Simulation summary

| crystal | symmetry | system | theory | remark | net magnetization [Bohr magnetons per atom] | experiment |
|---|---|---|---|---|---|---|
| SmPt₂Zn₂ | P4/mmm, No. 123 | - | PBEsol | - | 1.16 | - |
| Ba₂FeIr₄Ge₃ | P4̄m2, No. 115 | - | LDA | - | 0.36 | - |
| Mn₄N (tetramanganese nitride) | Pm3̄m, No. 221 | +1.6% [111] uniaxial strain | PBEsol | doubtful | 0.30 | unstrained Mn4N (Pm-3m): saturation moment per atom 0.24 μB (net moment per unit cell of Mn4N) |
| Ca₂NiO₃Br | P4/nmm, No. 129 | - | MN15-L | - | 0.14 | - |